Fe3Pt (Fm-3m) was studied in DFT-r2SCAN, where its R(450 nm) equals 58 %, its R(550 nm) equals 57 %, its R(633 nm) equals 66 % and its R(650 nm) equals 68 %.
Ba1 O4 Os1 Rb2 (I-4) was studied in DFT-r2SCAN, where its O 2p orbital occupancy per atom equals 5.1 and its VBM-referenced center of mass of the occupied O 2p partial DOS equals -3.55 eV.
Within r2SCAN+SOC, K6ICl5 (C2/m) is found to have a spin-splitting energy ΔE (VB) of 0.00 meV, an α (VB spin splitting) of 0.00 eV Å, a SOC-induced conduction-band spin splitting of 0.00 meV and a spin-splitting parameter α of the conduction band of 0.00 eV Å.
Ca4 Ga2 Mg1 Zn1 (R-3m) was studied in DFT-r2SCAN, where its stiffness coefficient c11 equals 78.7 GPa, its stiffness coefficient c12 equals 22.9 GPa, its stiffness coefficient c13 equals 10.0 GPa, its stiffness coefficient c33 equals 91.4 GPa, its stiffness coefficient c44 equals 22.9 GPa and its stiffness coefficient c14 equals -12.0 GPa.
Within DFT-r2SCAN, Ge3 N1 Ti5 (P63/mcm) is found to have a R(450 nm) of 46 %, a R(550 nm) of 48 %, a R(633 nm) of 50 % and a R(650 nm) of 50 %.
Sb1 Se2 (P-3m1) was studied in r2SCAN+rVV10, where its DOS at the Fermi level (SOC included) equals 0.53 per eV per atom.
Al2 Zn5 (P4/mbm) was studied in DFT-r2SCAN, where its avg. Bader vol. (Zn) equals 17.4 Å³ and its avg. Bader vol. (Al) equals 12.0 Å³.
Ag2 F4 Sr1 (C2/m) was studied in DFT-HSE06, where its theoretical smallest direct band-gap energy E_g,dir equals 3.43 eV and its theoretical band gap including spin-orbit coupling equals 3.05 eV.
Within r2SCAN+rVV10, Ag1 S1 Te1 (P1) is found to have a stiffness coefficient c24 of -5.9 GPa, a stiffness coefficient c25 of 5.6 GPa, a stiffness coefficient c26 of 11.9 GPa, a stiffness coefficient c34 of -5.7 GPa, a stiffness coefficient c35 of 4.8 GPa and a stiffness coefficient c36 of 6.3 GPa.
Within r2SCAN+rVV10, Ca1 Po4 Sc2 (P2/m) is found to have a theoretical VBM–CBM gap of 0.29 eV.
Within DFT-r2SCAN, Mg4Sn2Bi (P21/m) is found to have a Sn 5s orbital occupancy per atom of 1.7, a DOS-weighted average of E − E_F over occupied Sn 5s states of -7.33 eV, a Sn 5p orbital occupancy per atom of 3.7, a DOS-weighted average of E − E_F over occupied Sn 5p states of -2.65 eV, a Bi 6s orbital occupancy per atom of 1.9 and a DOS-weighted average of E − E_F over occupied Bi 6s states of -10.97 eV.
Within DFT-r2SCAN, La2MnN3 (Immm) is found to have a CBM effective mass of 0.93 m_e.